First-principles data

r2SCAN meta-GGA gives the (100) face of Li₂UMo₂O₁₀ (space group P-1) (on: anion) an adsorption energy of H on an anion of -0.21 eV.
r2SCAN meta-GGA predicts that the (110) face of BiMg₂AlMo₆O₂₄ (space group Pc) has an adsorption energy of H on an anion of -2.71 eV.
r2SCAN meta-GGA gives the (2-11) surface of MgSc5Nb6O24 (space group P-1) (on: anion) an adsorption energy of H on an anion of -2.91 eV.
r²SCAN+U predicts that the (001) face of CrTi₂₃O₄₈ (space group P1) (on: anion) has an adsorption energy of H on an anion of -1.34 eV.
r²SCAN+U predicts that the (10-1) surface of Ti4VO8 (space group P1) has an adsorption energy of H on an anion of 0.07 eV.
r2SCAN meta-GGA predicts that the (001) face of Ba₅IrO₈ (space group P-1) (on: anion) has an adsorption energy of H on an anion of -1.66 eV.
r²SCAN+U predicts that the (110) face of LiCo₂O₄ (space group Imma) (on: anion) has an adsorption energy of H on an anion of -2.06 eV.
r2SCAN meta-GGA gives the (11-20) face of ferroelectric LiNbO₃ an adsorption energy of H on an anion of 0.50 eV.
r2SCAN meta-GGA predicts that the (0001) face of Ce₁₁BiO₂₄ (space group P-3m1) (on: anion) has an adsorption energy of H on an anion of -2.25 eV.
r²SCAN+U gives the (10-10) face of Ca₃Fe₃SbSi₂O₁₄ (space group P321) an adsorption energy of H on an anion of -0.94 eV.
r2SCAN meta-GGA predicts that the (001) surface of CeGeO4 (space group I41/a) (on: anion) has an adsorption energy of H on an anion of -1.18 eV.
r²SCAN+U predicts that the (10-1) face of CdVO₃ (space group P2₁/c) (on: anion) has an adsorption energy of H on an anion of -0.86 eV.
r2SCAN meta-GGA gives the (001) face of Li₃BiSn₂O₈ (space group P4₃2₁2) (on: anion) an adsorption energy of H on an anion of -2.43 eV.
r2SCAN meta-GGA gives the (10-2) face of Ce₂Gd₄NiO₁₂ (space group P-1) (on: anion) an adsorption energy of H on an anion of -2.15 eV.
r2SCAN meta-GGA gives the (110) surface of Ba2MgUO6 (space group Fm-3m) (on: anion) an adsorption energy of H on an anion of -0.61 eV.
r²SCAN+U predicts that the (100) surface of CuMg30MnO32 (space group P4/mmm) has an adsorption energy of H on an anion of 0.44 eV.